Calculated properties

triclinic HgZnPt2Hf2 (P-1, triclinic)
functional: GGA-PBEsol
remark: doubtful: the cell and its end members may not have kept one structure
ΔH_mix relative to HfPtZn (Cmcm) and HfPtHg (Cmcm): -10.31 meV/atom